First-principles data

[detailed balance with unit sticking on RPBE//rev-vdW-DF2] Co/Si-terminated CoSi(100) with adsorbed SiH₂F₂ (remark: the same calculation in rev-vdW-DF2 missed its lab check on binding energies; some starts fell apart, so it may be short-lived): log10 k_des(200 °C) in s⁻¹ = 9.7, log10 k_des(300 °C) in s⁻¹ = 10.8, log10 k_des(400 °C) in s⁻¹ = 11.5
[detailed balance with unit sticking on optB88-vdW//rev-vdW-DF2] AlH₂Cl/Mo(110) (remark: the same calculation in rev-vdW-DF2 missed its lab check on binding energies; some starts fell apart, so it may be short-lived): log10 k_des(200 °C) in s⁻¹ = -14.8, log10 k_des(300 °C) in s⁻¹ = -9.3, log10 k_des(400 °C) in s⁻¹ = -5.6
[detailed balance with unit sticking on RPBE//rev-vdW-DF2] CH₃CH(OH)CH₂NCH₂ adsorbed on Ni-terminated δ-Ni₂Si(100) (axes b < a < c) (remark: the same calculation in rev-vdW-DF2 missed its lab check on binding energies): log10 k_des(200 °C) in s⁻¹ = 11.0, log10 k_des(300 °C) in s⁻¹ = 12.2, log10 k_des(400 °C) in s⁻¹ = 13.0
[detailed balance with unit sticking on rev-vdW-DF2] Al(acetylacetonate)Cl₂/Al₃Sc(111) (Al/Sc-terminated), acac: acetylacetonate (remark: this method missed its lab check on binding energies): log10 k_des(200 °C) in s⁻¹ = -0.7, log10 k_des(300 °C) in s⁻¹ = 2.8, log10 k_des(400 °C) in s⁻¹ = 5.1
[detailed balance with unit sticking on optB88-vdW//rev-vdW-DF2] CH₃OH on N-terminated ε-TaN(10-11) (remark: the same calculation in rev-vdW-DF2 missed its lab check on binding energies): log10 k_des(200 °C) in s⁻¹ = 0.7, log10 k_des(300 °C) in s⁻¹ = 3.3, log10 k_des(400 °C) in s⁻¹ = 5.2
[detailed balance with unit sticking on rev-vdW-DF2] CH₃NCH₂ on CsCl-structured RuSi(110), mixed Ru/Si termination (remark: this method missed its lab check on binding energies): log10 k_des(200 °C) in s⁻¹ = 5.5, log10 k_des(300 °C) in s⁻¹ = 7.7, log10 k_des(400 °C) in s⁻¹ = 9.2
[detailed balance with unit sticking on r²SCAN+rVV10//rev-vdW-DF2] N₂H₄/Pt(111) (remark: the same calculation in rev-vdW-DF2 missed its lab check on binding energies): log10 k_des(200 °C) in s⁻¹ = -1.3, log10 k_des(300 °C) in s⁻¹ = 1.7, log10 k_des(400 °C) in s⁻¹ = 3.8
[detailed balance with unit sticking on rev-vdW-DF2] HN(CH3)2 adsorbed on Al/Ir-terminated IrAl(110) (remark: this method missed its lab check on binding energies): log10 k_des(200 °C) in s⁻¹ = 5.1, log10 k_des(300 °C) in s⁻¹ = 7.1, log10 k_des(400 °C) in s⁻¹ = 8.5
[detailed balance with unit sticking on optB88-vdW//rev-vdW-DF2] CH₃CH(CH₃)CH₂CH(CH₃)CH₃/Ru(0001) (remark: the same calculation in rev-vdW-DF2 missed its lab check on binding energies): log10 k_des(200 °C) in s⁻¹ = 6.8, log10 k_des(300 °C) in s⁻¹ = 8.5, log10 k_des(400 °C) in s⁻¹ = 9.6
[detailed balance with unit sticking on rev-vdW-DF2] H2O adsorbed on Ni(111) (remark: this method missed its lab check on binding energies): log10 k_des(200 °C) in s⁻¹ = 10.6, log10 k_des(300 °C) in s⁻¹ = 11.2, log10 k_des(400 °C) in s⁻¹ = 11.6
[detailed balance with unit sticking on optB88-vdW//rev-vdW-DF2] Ni(acac)2 adsorbed on Al/Ni-terminated NiAl(110), acac: acetylacetonate (remark: the same calculation in rev-vdW-DF2 missed its lab check on binding energies): log10 k_des(200 °C) in s⁻¹ = -3.6, log10 k_des(300 °C) in s⁻¹ = 0.1, log10 k_des(400 °C) in s⁻¹ = 2.6
[detailed balance with unit sticking on rev-vdW-DF2] PH₃/Ir(111) (remark: this method missed its lab check on binding energies; some starts fell apart, so it may be short-lived): log10 k_des(200 °C) in s⁻¹ = -3.6, log10 k_des(300 °C) in s⁻¹ = -0.3, log10 k_des(400 °C) in s⁻¹ = 1.9
[detailed balance with unit sticking on RPBE//rev-vdW-DF2] CO adsorbed on Mo/Si-terminated tetragonal MoSi2(110) (remark: the same calculation in rev-vdW-DF2 missed its lab check on binding energies): log10 k_des(200 °C) in s⁻¹ = -1.0, log10 k_des(300 °C) in s⁻¹ = 1.9, log10 k_des(400 °C) in s⁻¹ = 3.8
[detailed balance with unit sticking on r²SCAN+rVV10//rev-vdW-DF2] SiI₃CH₃ adsorbed on the Si-terminated TiSi(210) surface (b < c < a) (remark: the same calculation in rev-vdW-DF2 missed its lab check on binding energies; an adsorbate has partly split; some starts fell apart, so it may be short-lived): log10 k_des(200 °C) in s⁻¹ = -2.1, log10 k_des(300 °C) in s⁻¹ = 1.2, log10 k_des(400 °C) in s⁻¹ = 3.5
[detailed balance with unit sticking on optB88-vdW//rev-vdW-DF2] Al(CH2CHCH2)Cl2 adsorbed on Al/Co-terminated CoAl(110) (remark: the same calculation in rev-vdW-DF2 missed its lab check on binding energies; some starts fell apart, so it may be short-lived): log10 k_des(200 °C) in s⁻¹ = -10.7, log10 k_des(300 °C) in s⁻¹ = -5.5, log10 k_des(400 °C) in s⁻¹ = -1.9
[detailed balance with unit sticking on RPBE//rev-vdW-DF2] AlH(CH₃)₂ adsorbed on Al-terminated γ-TiAl(110) (remark: the same calculation in rev-vdW-DF2 missed its lab check on binding energies): log10 k_des(200 °C) in s⁻¹ = 9.4, log10 k_des(300 °C) in s⁻¹ = 10.9, log10 k_des(400 °C) in s⁻¹ = 11.9
[detailed balance with unit sticking on r²SCAN+rVV10//rev-vdW-DF2] cyclo[CH(SiI3)CHCHCHCH] adsorbed on Si-terminated C54-TiSi2(111) (remark: the same calculation in rev-vdW-DF2 missed its lab check on binding energies): log10 k_des(200 °C) in s⁻¹ = 9.9, log10 k_des(300 °C) in s⁻¹ = 11.6, log10 k_des(400 °C) in s⁻¹ = 12.8
[detailed balance with unit sticking on rev-vdW-DF2] CH3CH2CHCH2 adsorbed on Rh(111) (remark: this method missed its lab check on binding energies): log10 k_des(200 °C) in s⁻¹ = 2.9, log10 k_des(300 °C) in s⁻¹ = 5.4, log10 k_des(400 °C) in s⁻¹ = 7.1
[detailed balance with unit sticking on RPBE//rev-vdW-DF2] SiFI3 adsorbed on Si/Ti-terminated Ti5Si3(0001) (remark: the same calculation in rev-vdW-DF2 missed its lab check on binding energies; some starts fell apart, so it may be short-lived): log10 k_des(200 °C) in s⁻¹ = 11.4, log10 k_des(300 °C) in s⁻¹ = 12.1, log10 k_des(400 °C) in s⁻¹ = 12.6
[detailed balance with unit sticking on optB88-vdW//rev-vdW-DF2] SiI3CH2CHCH2 adsorbed on Ni/Si-terminated NiSi(010) (axes b < a < c) (remark: the same calculation in rev-vdW-DF2 missed its lab check on binding energies): log10 k_des(200 °C) in s⁻¹ = -4.1, log10 k_des(300 °C) in s⁻¹ = 0.1, log10 k_des(400 °C) in s⁻¹ = 3.1
[detailed balance with unit sticking on rev-vdW-DF2] MeCpH adsorbed on Sc/Si-terminated ScSi(010) (axes c < a < b), MeCpH: 1-methylcyclopentadiene (remark: this method missed its lab check on binding energies): log10 k_des(200 °C) in s⁻¹ = 2.2, log10 k_des(300 °C) in s⁻¹ = 5.0, log10 k_des(400 °C) in s⁻¹ = 6.9
[detailed balance with unit sticking on r²SCAN+rVV10//rev-vdW-DF2] Cu(hfac)2 adsorbed on Cu(111), hfac: hexafluoroacetylacetonate (remark: the same calculation in rev-vdW-DF2 missed its lab check on binding energies): log10 k_des(200 °C) in s⁻¹ = -4.2, log10 k_des(300 °C) in s⁻¹ = -0.5, log10 k_des(400 °C) in s⁻¹ = 2.1
[detailed balance with unit sticking on r²SCAN+rVV10//rev-vdW-DF2] HCHO/NiSi₂(111) (Si-terminated) (remark: the same calculation in rev-vdW-DF2 missed its lab check on binding energies): log10 k_des(200 °C) in s⁻¹ = 0.9, log10 k_des(300 °C) in s⁻¹ = 3.7, log10 k_des(400 °C) in s⁻¹ = 5.6
[detailed balance with unit sticking on r²SCAN+rVV10//rev-vdW-DF2] Al(CH3CH(CH2)CH3)2(CH3) adsorbed on Al-terminated Al3Ti(110) (remark: the same calculation in rev-vdW-DF2 missed its lab check on binding energies; some starts fell apart, so it may be short-lived): log10 k_des(200 °C) in s⁻¹ = 8.2, log10 k_des(300 °C) in s⁻¹ = 10.1, log10 k_des(400 °C) in s⁻¹ = 11.4
[detailed balance with unit sticking on optB88-vdW//rev-vdW-DF2] atomic F adsorbed on Al-terminated RuAl(100) (remark: the same calculation in rev-vdW-DF2 missed its lab check on binding energies): log10 k_des(200 °C) in s⁻¹ = -48.7, log10 k_des(300 °C) in s⁻¹ = -37.7, log10 k_des(400 °C) in s⁻¹ = -30.0
[detailed balance with unit sticking on rev-vdW-DF2] Al(CH₃)ClF/Al₃Ta(110) (Al-terminated) (remark: this method missed its lab check on binding energies): log10 k_des(200 °C) in s⁻¹ = -3.6, log10 k_des(300 °C) in s⁻¹ = 0.0, log10 k_des(400 °C) in s⁻¹ = 2.5
[detailed balance with unit sticking on optB88-vdW//rev-vdW-DF2] P(CH₃)₃/θ-CuAl₂(001) (Al-terminated) (remark: the same calculation in rev-vdW-DF2 missed its lab check on binding energies): log10 k_des(200 °C) in s⁻¹ = 4.0, log10 k_des(300 °C) in s⁻¹ = 6.0, log10 k_des(400 °C) in s⁻¹ = 7.5
[detailed balance with unit sticking on r²SCAN+rVV10//rev-vdW-DF2] surface-bound SiF₃I on silicon-terminated tetragonal WSi₂(112) (remark: the same calculation in rev-vdW-DF2 missed its lab check on binding energies): log10 k_des(200 °C) in s⁻¹ = 12.5, log10 k_des(300 °C) in s⁻¹ = 13.0, log10 k_des(400 °C) in s⁻¹ = 13.4
[detailed balance with unit sticking on rev-vdW-DF2] cyclo[CH(SiI₃)CHCHCHCH]/TaSi₂(10-12) adsorption system (Si-terminated surface) (remark: this method missed its lab check on binding energies): log10 k_des(200 °C) in s⁻¹ = 4.9, log10 k_des(300 °C) in s⁻¹ = 7.6, log10 k_des(400 °C) in s⁻¹ = 9.4
[detailed balance with unit sticking on RPBE//rev-vdW-DF2] CH₃CCH adspecies on the Si-terminated (011) surface of PtSi (cell axes b < a < c) (remark: the same calculation in rev-vdW-DF2 missed its lab check on binding energies): log10 k_des(200 °C) in s⁻¹ = 0.1, log10 k_des(300 °C) in s⁻¹ = 3.1, log10 k_des(400 °C) in s⁻¹ = 5.1
[detailed balance with unit sticking on rev-vdW-DF2] N/Ti-terminated TiN(100) with adsorbed Ti(CH₃)Cl₃ (remark: this method missed its lab check on binding energies): log10 k_des(200 °C) in s⁻¹ = -16.8, log10 k_des(300 °C) in s⁻¹ = -10.6, log10 k_des(400 °C) in s⁻¹ = -6.3
[detailed balance with unit sticking on RPBE//rev-vdW-DF2] HI adsorbate on the mixed molybdenum/nitrogen termination of beta-Mo₂N(001) (remark: the same calculation in rev-vdW-DF2 missed its lab check on binding energies): log10 k_des(200 °C) in s⁻¹ = 13.4, log10 k_des(300 °C) in s⁻¹ = 13.6, log10 k_des(400 °C) in s⁻¹ = 13.8